First-principles data

rev-vdW-DF2 predicts that monoclinic Cl1 Pd2 S3 (C2/m) has a net magnetic moment μ of 0.00 μB/atom. r2SCAN+U+rVV10 predicts that orthorhombic Cl8 Cr1 Tl5 (Cmmm) has a net magnetic moment μ of 0.00 μB/atom. r2SCAN predicts that hexagonal As1 I1 Yb2 (P6₃/mmc) has a net magnetic moment μ of 0.00 μB/atom. r2SCAN gives rhombohedral Mg1 O3 V1 (R3c) a net magnetic moment μ of 0.20 μB/atom. r2SCAN predicts that orthorhombic Ca3 Ge1 Tl1 (Cmcm) has a net magnetic moment μ of 0.00 μB/atom. r2SCAN predicts that cubic Ga1 H1 Li1 Rh6 (F-43m) has a net magnetic moment μ of 0.00 μB/atom. r2SCAN gives tetragonal Cu4 F13 K3 (I4/mmm) a net magnetic moment μ of 0.00 μB/atom. r2SCAN+rVV10 predicts that trigonal Ba2 Co1 N2 Rh1 (P-3m1) has a net magnetic moment μ of 0.00 μB/atom. r2SCAN+rVV10 predicts that orthorhombic Cd1 Cu2 Se4 Si1 (Pmn2₁) has a net magnetic moment μ of 0.00 μB/atom. r2SCAN+rVV10 predicts that rhombohedral As3 Gd4 Na1 S2 (R-3m) (remark: the magnetic order is undecided) has a net magnetic moment μ of 2.80 μB/atom. r2SCAN predicts that orthorhombic Ni2 Os1 Ta1 (Pmmn) has a net magnetic moment μ of 0.00 μB/atom. r2SCAN predicts that orthorhombic Fe1 Ir1 Mg1 S4 (Imma) has a net magnetic moment μ of 0.00 μB/atom.